First-principles data

Formula, Symmetry, Theory, Energy relaxation rate of a hot hole from polar optical phonon (POP) scattering [eV/ps], Polar LO-phonon emission time τem of hot holes [fs], hot-hole effective mass mh* [mₑ], Pekar factor 1/ε∞ − 1/ε_0 for hot-carrier cooling
KSnSb, "P6₃mc, No. 186", r2SCAN+rVV10, 0.155, 50.0, 0.421, 0.0192